{"compound": "the gas-phase dissociation RhCp(C2H4) → RhCp + C2H4", "method": "CCSD(T)//ωB97X-D3(BJ)", "remark": "not checked against measurements; some of this molecule's thresholds have a large triples correction", "bond dissociation energy D_0 [eV]": 2.01}
{"compound": "gas-phase dissociation V(NtBu)H3 → V(NtBu)H2 + H", "method": "r2SCAN-D4//ωB97X-D3(BJ)", "remark": "not checked against measurements", "bond dissociation energy D_0 [eV]": 2.41}
{"compound": "gas-phase dissociation ZnMe2(NHMe2) → ZnMe2 + HNMe2", "method": "CCSD(T)//ωB97X-D3(BJ)", "remark": "not checked against measurements", "bond dissociation energy D_0 [eV]": 0.49}
{"compound": "gas-phase dissociation NiCl2(SMe2) → NiCl2 + Me2S", "method": "CCSD(T)//ωB97X-D3(BJ)", "remark": "not checked against measurements", "bond dissociation energy D_0 [eV]": 1.12}
{"compound": "gas-phase dissociation Y(NMe2)2(OH) → Y(NMe2)2 + OH", "method": "CCSD(T)//ωB97X-D3(BJ)", "remark": "not checked against measurements", "bond dissociation energy D_0 [eV]": 5.41}
{"compound": "the gas-phase dissociation NiH(iPr-amd) → Ni(iPr-amd) + H", "system": "iPr-amd: N,N'-diisopropylacetamidinato", "method": "ωB97M-V//ωB97X-D3(BJ)", "remark": "not checked against measurements", "bond dissociation energy D_0 [eV]": 2.62}
{"compound": "gas-phase dissociation CoCp(N2) → CoCp + N2", "method": "CCSD(T)//ωB97X-D3(BJ)", "remark": "not checked against measurements; some of this molecule's thresholds have a large triples correction", "bond dissociation energy D_0 [eV]": 1.08}
{"compound": "gas-phase dissociation YCp2Br → YCp2 + Br", "method": "B2GP-PLYP-D3(BJ)//ωB97X-D3(BJ)", "remark": "not checked against measurements", "bond dissociation energy D_0 [eV]": 5.00}
{"compound": "splitting of a free WBr6 molecule into neutral WBr5 and Br fragments", "method": "CCSD(T)//ωB97X-D3(BJ)", "remark": "not checked against measurements; some of this molecule's thresholds have a large triples correction", "bond dissociation energy D_0 [eV]": 1.28}
{"compound": "gas-phase dissociation IrH(chd) → IrH + chd", "system": "chd: 1,3-cyclohexadiene", "method": "CCSD(T)//ωB97X-D3(BJ)", "remark": "not checked against measurements; some of this molecule's thresholds have a large triples correction", "bond dissociation energy D_0 [eV]": 3.16}
{"compound": "gas-phase dissociation ZnMe2(OMe2) → ZnMe2 + Me2O", "method": "CCSD(T)//ωB97X-D3(BJ)", "remark": "not checked against measurements", "bond dissociation energy D_0 [eV]": 0.33}
{"compound": "gas-phase dissociation PH2(hmds) → PH(hmds) + H", "system": "hmds: bis(trimethylsilyl)amido", "method": "ωB97M-V//ωB97X-D3(BJ)", "remark": "not checked against measurements", "bond dissociation energy D_0 [eV]": 3.18}
{"compound": "gas-phase dissociation FeCpMe(CO)2 → FeMe(CO)2 + Cp", "method": "B2GP-PLYP-D3(BJ)//ωB97X-D3(BJ)", "remark": "not checked against measurements; the double hybrid and the other functionals disagree; a ground state's spin is unsure; spin-contaminated", "bond dissociation energy D_0 [eV]": 4.75}
{"compound": "gas-phase dissociation Pd(NH2)(acac) → Pd(acac) + NH2", "system": "acac: acetylacetonato", "method": "r2SCAN-D4//ωB97X-D3(BJ)", "remark": "not checked against measurements", "bond dissociation energy D_0 [eV]": 2.35}
{"compound": "gas-phase dissociation Co(CO)(NO)(NMe3) → Co(CO)(NO) + NMe3", "method": "r2SCAN-D4//ωB97X-D3(BJ)", "remark": "not checked against measurements", "bond dissociation energy D_0 [eV]": 1.47}
{"compound": "gas-phase dissociation Zr(NMe2)3(OSiH3) → Zr(NMe2)2(OSiH3) + NMe2", "method": "r2SCAN-D4//ωB97X-D3(BJ)", "remark": "not checked against measurements", "bond dissociation energy D_0 [eV]": 3.54}
{"compound": "gas-phase dissociation Ti(OMe)4(AsH3) → Ti(OMe)4 + AsH3", "method": "ωB97M-V//ωB97X-D3(BJ)", "remark": "not checked against measurements", "bond dissociation energy D_0 [eV]": 0.12}